Computed values

Ru2Co3Al5 in P4/mmm by HSE (remark: doubtful: it includes the strain energy of another functional's geometry) -> formation energy -0.6 eV per atom
Rh3NiZn4 in P4/mmm, Au-for-Ni substitution, sublattice concentration 1/4 by optB86b-vdW -> N(E) within ~0.4 eV of EF 0.590 states/eV per atom
CaHgSn in P63mc by r2SCAN+SOC (remark: doubtful: it includes the strain energy of another functional's geometry) -> formation energy -0.6 eV per atom
La9Ga4 in I4/m, (101) surface, 9.3 Å film by HSE -> calculated bandgap energy 0.0 eV
InGaS2 in P21/m, (010) surface, 7.3 Å film by r²SCAN -> electron affinity 3.4 eV
K2CdSiTe4, (100) film, ~13 Å thick, indexed on the ordered crystal's axes, outermost Te replaced by S by GGA-PBEsol -> calculated bandgap energy 1.6 eV
Y6Ru5Ag in Immm by r²SCAN -> formation energy -0.3 eV per atom
MgPd2Cu in I4/mmm, Pt-for-Pd substitution (site 1 of 2), sublattice concentration 1/16 by HSE (remark: doubtful: it includes the strain energy of another functional's geometry) -> substitution energy E_sub -0.1 eV
(110) Y2PdGa surface in P4/mmm, thickness t = 7.4 Å by N12 -> vacuum work function 3.1 eV
MnFe5 in P6/mmm by HSE -> atomic volume 10 Å³ per atom
Co3Ag2Al3 in C2, neutral Al-on-Ag antisite defect (next to 2 Ag, 5 Al and 5 Co), supercell size: 32 atoms by PBEsol+DMFT -> largest long-lived d-shell local moment in the paramagnetic state 1.002 Bohr magnetons, max. instantaneous d moment 1.594 Bohr magnetons
Hf2Nb3TiC6 in C2/m by r2SCAN+SOC -> N(E) within ~0.4 eV of EF 0.295 states/eV per atom
Ta5Ru3 in P4/mmm, Hf-for-Ta substitution (site 3 of 3), sublattice concentration 1/20 by r²SCAN -> N(E) within ~0.4 eV of EF 0.850 states/eV per atom
CuInSTe in Cc by r2SCAN+rVV10 -> calculated bandgap energy 0.5 eV
half-Heusler VRuSb, Ir-for-Ru substitution, sublattice concentration 1/8 by LDA+U -> net spin magnetic moment per cell 1 Bohr magnetons, maximum atom-resolved spin moment 0.336 Bohr magnetons
(100) Fe4Pd4Ni surface in I4/mmm, thickness t = 8.0 Å by PBEsol+DMFT -> largest long-lived d-shell local moment in the paramagnetic state 2.738 Bohr magnetons, max. instantaneous d moment 2.909 Bohr magnetons